Q: What does HSE06 give for Os substituting for Hf (Os(Hf)) in monoclinic HfO2 (charge -3, spin 1/2, about C1 symmetry, nucleus: O with 3 Hf at 2.05 to 2.14 Å, 3.21 Å from the atom with the most spin) (remark: this charge is never the stable one)?
A: The smallest-magnitude principal value of the ¹⁷O hyperfine tensor is -0.91 MHz, the oxygen-17 hyperfine interaction tensor eigenvalue with the middle absolute value is -0.95 MHz, the largest-magnitude principal value of the ¹⁷O hyperfine tensor is -3.81 MHz and the core-polarisation term of the isotropic ¹⁷O HFCC is 0.51 MHz.